RbInI4O12 [C2, monoclinic], +1% (001) biaxial strain by PET-OMAD-S (machine-learned potential) => mean atomic volume 17.1 Å³ per atom
Sr2Ca2Mg2P2BiSb [Cm, monoclinic] by r2SCAN meta-GGA => harmonic mean of the directional hole effective masses 0.411 m₀